DFT results

r²SCAN run on a-InGaZnO4:Cl_i, charge -1, as a chloride ion, with Cl bonded to In at 2.57 Å, In at 2.81 Å, In at 2.93 Å (remark: a learned potential made the glass) finished: highest harmonic LVM wavenumber of the defect in a rigid host = 235 cm⁻¹, Bader effective charge of that Cl = -0.65 e